Simulation summary

| compound | symmetry | case | method | remark | result |
|---|---|---|---|---|---|
| diamond cubic Si | Fd-3m | Sn on Si's site next to a vacancy of Si, charge 0, spin 1, about D3d symmetry, nucleus: Sn with 6 Si at 2.86 Å, part of the defect, 2.86 Å from the atom with the most spin | r2SCAN on HSE06 geometries | the ground state is unsure | site spin magnetisation (Voronoi-cell integration) -0.034 electrons |
| 3C-carborundum | #216 | H–vacancy complex (H_i–V_C), 3C polytype, charge 0, spin 1/2, about C2v symmetry, nucleus: Si with 3 C at 1.88 to 1.97 Å, 3.18 Å from the atom with the most spin, mean of 2 alike | HSE06 | - | site spin magnetisation (Voronoi-cell integration) 0.036 electrons; s-orbital spin population in the atom's PAW sphere -0.001 electrons; PAW-sphere p spin population of the atom -0.001 electrons; d-orbital spin population in the atom's PAW sphere 0.007 electrons |